Q: What does optB86b-vdW give for Bi2InAlSe6 (P3m1)?
A: The net moment is 0.00 μB/atom.

Task: estimate the r2SCAN with independent particles and HSE06's gap result for LiMg2TcN4 (Cmc21).
Answer: electronic permittivity by independent particles 5.82, Abbe number 10.8, spread of the onset of absorption between polarisations 0.14 eV and absorption coefficient at 589 nm 0.00 per μm

Q: What does r2SCAN give for ZrMoP (P-62m)?
A: The mean absorption of a small sphere in water from 700 to 1350 nm is 3.6 μm² per μm³ and the mean absorption of a small sphere in water from 400 to 700 nm is 7.4 μm² per μm³.

Task: estimate the HSE06 result for ZnInPO4 (Pna21).
Answer: calculated least direct gap 3.25 eV